Computed values

Q: What does HISS give for FrLuS2 [R-3m]?
A: The calculated energy gap is 3.33 eV.

Task: estimate the r2SCAN+D3(BJ) result for In2Al2Ga2Te5Se [Cm].
Answer: me* 0.21 m₀

Task: estimate the PBEsol result for CuNiZn2Si [#10].
Answer: Debye temperature from elastic constants 446.4 K

Q: What does rVV10 give for a neutral vacant S site (VS) (site 3 of 4) in W2CrS4Se2 [#156] (36-atom cell, from the pure elements) (remark: doubtful)?
A: The E_f is 3.21 eV.

Task: estimate the PBEsol result for ordered Al0.5In0.5Sb [#38] (remark: doubtful: the cells may differ in a second way, such as a distortion that only some of them made, so their differences needn't come from the stated change).
Answer: average DOS within approximately ±0.4 eV of the Fermi level 0.395 states/eV per atom

Q: What does optPBE-vdW give for a (110)-oriented Sc6As2S surface [#12] (10.6 Å film)?
A: The average DOS within approximately ±0.2 eV of the Fermi level is 1.358 states/eV per atom.

Q: What does PBEsol give for MnNiP [#129] (remark: without LO-TO splitting)?
A: The highest Γ-point phonon frequency is 434 cm^-1.

Task: estimate the optB88-vdW result for a Nb dopant on a W site (NbW) in ordered W0.5Mo0.5SeTe [#164] (1 in 6) (remark: doubtful: it includes the strain energy of another functional's geometry).
Answer: substitutional energy -1.22 eV

Task: estimate the PBEsol result for I substituting for Cl in CsCdCl2Br [P4/mmm] (1 in 12).
Answer: unit-cell edge length a 5.272 angstrom, length of lattice vector c 5.477 angstrom, average bond length at the dopant site (2 nearest neighbors) 2.851 angstrom and relative change in mean atomic volume 2.374 %

Q: What does WC give for a (110) film of ordered AlP0.5As0.5 (about 8 Å thick)?
A: The ionization potential is 5.58 eV.

Q: What does MACE-MPA-0 (machine-learned potential) give for Ag9AuSn4 [#2] (close pair)?
A: The pair interaction energy E_int (negative values indicate attraction) is 0.034 eV.

Task: estimate the r2SCAN+D3(BJ) result for a sheet of TiSbSe4 [#12] (3 layers).
Answer: average nearest-neighbor distance ⟨dNN⟩ 2.595 angstrom, thickness excluding van der Waals radii 15.30 angstrom and average spacing between adjacent layers 6.080 angstrom

Q: What does r2SCAN+SOC give for a Ge dopant on a P site (GeP) (site 3 of 3) in In6N2P3Sb [#6] (1 in 6)?
A: The average DOS within approximately ±0.4 eV of the Fermi level is 0.144 states/eV per atom.

Task: estimate the BEEF-vdW result for the (100) surface of YPdBC [P4/nmm] (9.3 Å film) (remark: doubtful: it includes the strain energy of another functional's geometry).
Answer: E_surf 1.74 J m⁻²

Q: What does r2SCAN+D3(BJ) give for Mg2VBr6 [#12]?
A: The average spacing between adjacent layers is 6.249 angstrom.

Task: estimate the AM05 result for Ge substituting for C in Nb2C [Pnma] (1 in 8) (remark: doubtful: it includes the strain energy of another functional's geometry).
Answer: substitutional energy 3.57 eV